Crystal & Space group & Case & Theory & Remark & Result & experiment \\
\hline
Al1 Mg3 Sm4 & R$\bar{3}$m & (11$\bar{2}$0)-oriented surface & r2SCAN & on (11−20), with the saddle 0.15 eV below the gas & barrier to splitting gaseous H2 in r2SCAN 0 eV & - \\
TiAg20Au15 & Pmm2 & - & PBEsol & - & shear modulus 33 GPa; Young's modulus 93 GPa & - \\
As1 Ga1 Se1 & Pbam & - & r²SCAN+rVV10 & - & formation energy -0.48 eV per atom & - \\
Fe2 Ni3 & I4/mmm & - & r2SCAN & - & volume 11.0 Å³ per atom & - \\
Al3 Si1 & Pm$\bar{3}$m & (1 0 0)-oriented surface & r2SCAN & - & surface energy 0.86 J/m² & - \\
Ge2 Mg1 Y2 & Cmmm & - & r2SCAN & - & bulk modulus 66 GPa & - \\
Bi2 La3 Te1 & Immm & neutral Te monovacancy & r²SCAN+rVV10 & - & change of the net moment by a vacancy 0.00 μB & - \\
Hg1 O8 Re2 & P$\bar{3}$m1 & - & rev-vdW-DF2 & - & density 6.60 g/cm³; energy above competing phases 24 meV/atom & Hg1 O8 Re2 (phase not stated): density = 6.95 g/cm³ \\
Ag3 Pd2 Sr1 & P6/mmm & - & r2SCAN & - & shear modulus 37 GPa; Young's modulus 98 GPa & - \\
Pd1 W31 & Fm$\bar{3}$m & - & r2SCAN & - & volume 15.9 Å³ per atom & - \\
C3 V4 & Cmmm & - & r2SCAN & - & volume 9.9 Å³ per atom & - \\
B1 Ta2 & I4/mcm & (2 1 1)-oriented surface & r2SCAN & - & work function 4.49 eV & - \\
As4 Be1 Ge2 Zn1 & I$\bar{4}$2m & interstitial B & the study of a defect (r²SCAN, against HSE06's band edges) & - & defect's formation energy in mid-gap, under the growth that favours it 3.69 eV; interstitial's formation energy in mid-gap, from its element 3.51 eV & - \\
SrBe2N2 & I4/mcm & - & r2SCAN & - & magnetic moment 0.00 μB per atom & - \\
Ba1 Rh2 Sn2 & I4/mmm & - & PBEsol & - & volume 23.4 Å³ per atom & - \\
Cu2 Y2 Zn1 & Immm & (0 1 3)-oriented surface & r²SCAN+rVV10 & - & surface energy 1.35 J/m² & - \\
Ag1 B1 O4 Zn2 & I$\bar{4}$2m & - & an optimally tuned hybrid (PBE-based, with a spin-orbit correction) & - & calculated excess of the least direct gap over the band gap, by the optimally tuned hybrid 0.99 eV & - \\
Ca1 Cu1 Ir1 & Imma & compare: mixture & PBEsol against the same mixture relaxed again & - & energy in PBEsol above the mixture of its competing phases 3 meV per atom & - \\
ordered In$_{0.25}$Ga$_{1.75}$O$_3$ & P$\bar{1}$ & In-site Hg & the study of a defect in DD-RSH-CAM (with r²SCAN's lattice and size correction) & - & defect's donor level by DD-RSH-CAM, below the conduction-band bottom 3.41 eV; defect's acceptor level by DD-RSH-CAM, above the valence-band top 2.26 eV; defect's deepest level by DD-RSH-CAM, from the nearer band edge 2.26 eV & - \\
hexagonal Laves phase ZrAl$_2$ & - & (10$\bar{1}$0)-oriented surface & r2SCAN & - & work function 3.83 eV & - \\
C2 N3 Na1 & P2$_1$/c & - & r2SCAN & - & calculated least direct gap 3.93 eV & - \\
Y6IrO12 & R-3 & - & r2SCAN & - & density 5.95 g/cm³; energy above competing phases -24 meV/atom; cohesive energy 6.73 eV/atom & - \\
Ni4 O8 Sr1 & R$\bar{3}$m & - & HSE06 & - & volume 12.7 Å³ per atom & - \\
Sn5 Te6 & C2/m & (1 0 $\bar{1}$)-oriented surface & r2SCAN & - & surface energy 0.17 J/m² & - \\